Computed values

r²SCAN gives the V3OsBe8 (01-11) surface [P3m1, no. 156] a surface energy of 3.37 J/m².
r2SCAN+rVV10 predicts that the Ti3TaN4 (310) surface [Pm-3m, no. 221] has a surface energy of 2.31 J/m².
r²SCAN gives the Mg5Ag9 (107) surface [P4/mmm, no. 123] a surface energy of 0.98 J/m².
r2SCAN+rVV10 gives the CsLa3Te4 (01-15) surface [R-3m, no. 166] a surface energy of 0.55 J/m².
r²SCAN gives the (2-1-12) surface of V2C [P-31m] a surface energy of 3.31 J/m².
r²SCAN predicts that the Cu2SiSe3 (101) surface [P1, no. 1] has a surface energy of 0.35 J/m².
r²SCAN predicts that the Ni5Mn2O8 (011) surface [Immm, no. 71] has a surface energy of 1.75 J/m².
r2SCAN+rVV10 gives a (12-32) slab of (XeF2)(TeF6) [R-3, no. 148] (remark: perhaps lowered by a distortion) a surface energy of 0.07 J/m².
r²SCAN predicts that the Y3Ni13Ru2 (110) surface [Cmmm, no. 65] has a surface energy of 2.05 J/m².
r²SCAN predicts that the eta-Ti3Cr3O (110) surface (non-spin-polarized) has a surface energy of 2.66 J/m².
r2SCAN+rVV10 predicts that the (100) surface of TaNbO5 [Cc] has a surface energy of 1.22 J/m².
r2SCAN+rVV10 predicts that the SrAg2SiS4 (100) surface [I222, no. 23] has a surface energy of 0.47 J/m².
r²SCAN gives the GaTi4O3 (0001) surface [P-3m1, no. 164] a surface energy of 0.12 J/m².
r²SCAN gives the Rh3BO6 (101) surface [Pnma, no. 62] a surface energy of 1.55 J/m².
r²SCAN predicts that the Li2AuSc2O4Cl (01-18) surface [R-3m, no. 166] has a surface energy of 0.63 J/m².
r²SCAN predicts that the (210) surface of Pd3Cu21Ag2Au10 [Pmmm] has a surface energy of 1.48 J/m².